Calculations on Ce2SbO2 (I4/mmm, No. 139) with r2SCAN yield a heat of formation of -2.93 eV atom⁻¹. Measurements on K2SnBr6 (phase not stated) find a formation enthalpy of -1218 kJ/mol (298 K). Calculations on vacancy-ordered double perovskite potassium hexabromostannate (Fm-3m, No. 225) with r2SCAN+rVV10 yield a heat of formation of -1.35 eV atom⁻¹. With r2SCAN, we obtain for Rb3AsF6 (R3, No. 146) a heat of formation of -2.66 eV atom⁻¹. Calculations on Bi2SnSr2 (P4/mbm, No. 127) with r2SCAN+rVV10 yield a heat of formation of -0.73 eV atom⁻¹. With r2SCAN+rVV10, we obtain for URb6S6 (R-3, No. 148) a heat of formation of -1.46 eV atom⁻¹. Calculations on SrCu4As2 (R-3m) with r2SCAN yield a heat of formation of -0.41 eV atom⁻¹. Calculations on Ni2Cr (C2/m, No. 12) with r2SCAN yield a heat of formation of 0.06 eV atom⁻¹. With r2SCAN, we obtain for Ga3Rh4Ti (P4/mmm, No. 123) a heat of formation of -0.83 eV atom⁻¹. With r2SCAN, we obtain for Al4PtGe (P4/mmm, No. 123) a heat of formation of -0.51 eV atom⁻¹. Calculations on AlBa2GeP (P21/m, No. 11) with r2SCAN+rVV10 yield a heat of formation of -0.87 eV atom⁻¹. With r2SCAN+U, we obtain for Sm2Cu(SO4)2(TeO3)2 (P-1) a heat of formation of -2.08 eV atom⁻¹. Calculations on Au4Fe (I4/mmm, No. 139) with r2SCAN yield a heat of formation of 0.03 eV atom⁻¹. Calculations on SrMnF4 (I4/mcm) with r2SCAN+U yield a heat of formation of -3.56 eV atom⁻¹. With r2SCAN, we obtain for Pd2Ti2Hf (I4/mmm, No. 139) a heat of formation of -0.51 eV atom⁻¹. With r2SCAN+U, we obtain for U2RaFr2O7 (I4/mmm, No. 139) a heat of formation of -3.11 eV atom⁻¹. With r2SCAN+rVV10, we obtain for HgBi2O4 (C2/m, No. 12) a heat of formation of -1.08 eV atom⁻¹.